Calculations on Rh4CuNiAl6 (#12) with HISS yield a mixing energy relative to Rh2CuAl3 and Rh2NiAl3 in the Cmmm structure of 1.250 meV atom⁻¹.